{"compound": "Bi2TeS2 (01-18) surface", "space_group": "R3m", "method": "DFT-r2SCAN", "surface energy [J/m2]": 0.25}
{"compound": "CsTaI6 (11-4) surface", "space_group": "C2/c", "method": "r2SCAN+rVV10", "surface energy [J/m2]": 0.21}
{"compound": "KBa3AgHgSb2", "space_group": "Pmm2", "system": "(100) surface", "method": "DFT-r2SCAN", "surface energy [J/m2]": 0.42}
{"compound": "BaSnP2S6 (011) surface", "space_group": "P2_1", "method": "DFT-r2SCAN", "surface energy [J/m2]": 0.23}
{"compound": "LiNiRhSb (113) surface", "space_group": "P4/nmm", "system": "spin-paired calculation", "method": "DFT-PBEsol", "surface energy [J/m2]": 1.30}
{"compound": "Sc4Zr3O12", "space_group": "P-1", "system": "(1-20) surface", "method": "DFT-r2SCAN", "surface energy [J/m2]": 1.16}
{"compound": "HgZnS2 (100) surface", "space_group": "I-42d", "method": "DFT-r2SCAN", "surface energy [J/m2]": 0.47}
{"compound": "SnGeSb2Te2", "space_group": "P3m1", "system": "(01-13) surface", "method": "r2SCAN+rVV10", "surface energy [J/m2]": 0.39}
{"compound": "Ni2Cr2Ge2O9 (01-12) surface", "space_group": "P-3c1", "method": "r2SCAN+U", "surface energy [J/m2]": 1.47}
{"compound": "Ni6SiO8 (211) surface", "space_group": "Fm-3m", "method": "r2SCAN+U", "surface energy [J/m2]": 2.08}
{"compound": "Zn4Si10O23F2 (20-1) surface", "space_group": "P1", "method": "DFT-r2SCAN", "remark": "perhaps lowered by a distortion", "surface energy [J/m2]": 1.11}
{"compound": "Li2CdSi (111) surface", "space_group": "F-43m", "method": "r2SCAN+rVV10", "remark": "may be polar", "surface energy [J/m2]": 0.81}
{"compound": "SrIn2As2 (10-11) surface", "space_group": "P6_3/mmc", "method": "r2SCAN+rVV10", "surface energy [J/m2]": 0.86}
{"compound": "BaSr3In5Ga3Ge15 (2-1-13) surface", "space_group": "R3", "method": "DFT-r2SCAN", "remark": "perhaps lowered by a distortion", "surface energy [J/m2]": 0.71}
{"compound": "Ag2CdSiO4", "space_group": "I-4", "system": "(301) surface", "method": "DFT-r2SCAN", "surface energy [J/m2]": 0.70}
{"compound": "KTaSb2O6 (210) surface", "space_group": "Pa-3", "method": "DFT-r2SCAN", "surface energy [J/m2]": 0.75}